First-principles data

We ran DFT (PBEsol) on Ag diffusing interstitially in cubic diamond (carbon) (path: the lowest for long-range travel, charge 0) (remark: a change of spin could lower the barrier; a rival form or path lies close; the same calculation in r2SCAN missed its lab check) and found that its migration volume (positive if pressure raises the barrier) is 0.4 Å3, its lowest slope of migration energy vs. tensile biaxial strain in the (001) plane among hop orientations is -109 meV/%, its strain derivative of the migration barrier for biaxial strain in the (001) plane (tensile positive), maximum over orientations is 156 meV/%, its minimum strain derivative of the migration barrier over orientations, uniaxial stress along [110] (tensile strain positive) is -123 meV/% and its maximum strain derivative of the migration barrier over orientations, uniaxial stress along [110] (tensile strain positive) is 277 meV/%.